Ba<sub>2</sub>SrZr<sub>2</sub>SnO<sub>9</sub> [Cmmm, no. 65] / TPSS (remark: doubtful: it includes the strain energy of another functional's geometry) / energy of mixing ΔE<sub>mix</sub> (reference states: Ba<sub>3</sub>Zr<sub>2</sub>SnO<sub>9</sub> and Sr<sub>3</sub>Zr<sub>2</sub>SnO<sub>9</sub>, both in space group Cmmm) -0.034 meV atom⁻¹